Computed values

Ge3Sc5 (No. 193), point defect Nb(Sc) (8-fold site), x_Nb = 5%; DFT (r2SCAN); unit cell dimension a: 7.934 angstrom; c: 5.842 angstrom; average distance from the impurity site to the 8 nearest atoms: 2.825 angstrom; change in cell volume per atom: -1.050 %
AlAs2In3N2 (010) (No. 8), 9.1-Å-thick slab; DFT (r2SCAN); E_vac − E_CBM: 4.64 eV
Cl4GeMn (No. 12), neutral point defect H(i), 36-atom cell, chemical potentials of the pure elements; DFT (LDA) (remark: doubtful: it includes the strain energy of another functional's geometry); defect formation energy: 0.95 eV
strontium orthogermanate (Sr2GeO4) (No. 14); MACE-MPA-0 (machine-learned potential); formation enthalpy: -2.67 eV per atom
Al5As3InP3 (No. 156), point defect Sn(Al) (site 4 of 5), x_Sn = 20%; DFT (r2SCAN); DOS within ~0.4 eV of EF: 0.255 states/eV per atom
Ag2As2CaLi2 (10-11) (No. 166), 11.2-Å-thick slab; DFT (r2SCAN); surface energy σ: 0.89 J/m^2
ZrSSe (P2/m), sheet, 1 layer; HSE06+D3; theoretical E_gap: 1.32 eV [lab value: ZrSSe (P-3m1): band gap 1.46 eV (single crystal, n-type, approximate)]
Ga3In3N8Sc2 (No. 156), neutral point defect V(In) (site 1 of 3), 48-atom cell, chemical potentials of the pure elements; DFT (PBEsol); defect formation energy: 6.40 eV
Ge4K2Rb5SrZn4 (No. 8), pair in the far arrangement; MS0 (remark: doubtful); cell spin magnetic moment: 0.000 μB
AgCu2PS4 (No. 31), point defect Fe(Cu), 1 out of 8; DFT (r2SCAN); cell spin magnetic moment: 3 μB; maximum atom-resolved spin moment: 2.753 μB
Pb4S5Sn (100) (No. 87), 9.3-Å-thick slab; PET-OMat-S (machine-learned potential) (remark: doubtful: the cells may differ in a second way, such as a distortion that only some of them made, so their differences needn't come from the stated change); surface energy σ: 0.25 J/m^2
MoPd12 (Im-3), neutral Mo interstitial, 26-atom cell; vdW-DF-C09; DOS within ~0.4 eV of EF: 1.011 states/eV per atom
gallium phosphide (GaP) (No. 136); PET-MAD-S 1.6 (machine-learned potential); elastic stiffness constant C11: 75.21 GPa; elastic stiffness constant C12: 91.93 GPa; elastic stiffness constant C13: 46.23 GPa; elastic stiffness constant C33: 162.2 GPa; elastic stiffness constant C44: 38.42 GPa
A15 Cr3Ir, point defect Zn(Ir), 1 out of 8; optB88-vdW; DOS within ~0.4 eV of EF: 1.315 states/eV per atom
NiRh2 (No. 59); hybrid DFT (HSE06); theoretical E_gap: 0.00 eV
BaPtZn (No. 194), point defect Al(Zn), x_Al = 6.25%; r2SCAN+SOC; DOS within ~0.4 eV of EF: 0.421 states/eV per atom